| Formula | Space group | Case | Theory | Remark | Result |
|---|---|---|---|---|---|
| CaZn₃Al₂ | P6₃/mmc | - | DFT (r2SCAN) | - | magnetization M 0.00 μB per atom |
| Pt₃AuSi | P4/nmm | - | DFT (r2SCAN) | - | density 17.00 g/cc; ΔE vs. competing phases 8 meV/atom; E_coh per atom 5.48 eV atom⁻¹; DOS at the Fermi level 0.33 per eV per atom |
| BaMg₂Bi₂ | I4/mmm | - | hybrid DFT (HSE06) | - | calculated minimum vertical gap between the valence and conduction bands 0.85 eV; calculated E_g^SOC 0.12 eV |
| Zr₅N₇ | C2/m | - | DFT (r2SCAN) | - | density 6.31 g/cc; ΔE vs. competing phases 150 meV/atom; E_coh per atom 6.77 eV atom⁻¹; DOS at the Fermi level 0.26 per eV per atom |
| ZrRh2SnSb2 | P-42m | (001) surface | RPBE | - | ΔE_H (RPBE) -0.06 eV |
| ordered Zr₂W₁.₅Mo₁.₅Re | C2/m | (111̄) surface | DFT (r2SCAN) | - | surface formation energy 3.06 J m⁻² |
| CaYAlTiO6 | P21 | - | DFT (r2SCAN) | - | ΔE_f -3.54 eV atom⁻¹ |
| Fe2NiPt2Al | P2/m | (20-1) surface | DFT (r2SCAN) | - | work function Φ 4.83 eV |
| Li₂MgSiC₂ | I4̄2d | - | DFT (r2SCAN) | - | ΔE_f -0.01 eV atom⁻¹ |
| Sc₅Zr₂Ta₃Os₁₀ | I4/mmm | - | DFT (r2SCAN) | - | cell volume per atom 16.4 Å^3/atom |
| MgBe₈C₃N₂ | P3̄m1 | - | hybrid DFT (HSE06) | - | calculated minimum vertical gap between the valence and conduction bands 4.68 eV |
| GaB₄As₅ | I4̄ | (120) surface | r2SCAN+rVV10 | - | ionization potential 5.29 eV |
| BiSiAsO5 | Cc | - | DFT (r2SCAN) | - | shear elastic modulus 44 GPa; elastic modulus 107 GPa |
| Ca₇Mn₈Si₁₇O₄₈ | P1 | - | r2SCAN+U | - | calculated E_gap 2.41 eV |
| Ag2Ga2AlO5(OH) | P21/m | - | DFT (r2SCAN) | - | density 6.27 g/cc; ΔE vs. competing phases 22 meV/atom; E_coh per atom 4.62 eV atom⁻¹ |
| CrSb₂O₆(SO₄)₂ | R3̄ | - | DFT (r2SCAN) | - | density 4.23 g/cc; ΔE vs. competing phases 131 meV/atom; E_coh per atom 4.14 eV atom⁻¹ |
| Mg₃Al₂P₄ | P4̄2m | - | DFT (r2SCAN) | - | magnetization M 0.00 μB per atom |
| SrBiO₃ | C2/m | - | DFT (r2SCAN) | - | bulk elastic modulus 122 GPa |
| LuNi₃Cu₂ | R3m | slab: large | DFT (r2SCAN) | −0.36 eV on another face | r²SCAN ΔE_ads(N) -1.10 eV |
| NaMg₂Ta₃Re₂ | P4/mmm | - | DFT (r2SCAN) | - | bulk elastic modulus 63 GPa |
| orthorhombic β-LiAlO₂ | - | - | DFT (r2SCAN) | - | calculated E_gap 5.83 eV |
| LaHf₂Ir₂ | I4/mmm | (001) surface | DFT (r2SCAN) | - | surface formation energy 1.42 J m⁻² |
| CaNb2O6 | P21/c | - | hybrid DFT (HSE06) | - | calculated minimum vertical gap between the valence and conduction bands 4.76 eV; calculated E_g^SOC 4.74 eV |
| ε-NiIn | - | (0001) surface, spin-unpolarized | DFT (r2SCAN) | - | work function Φ 4.22 eV |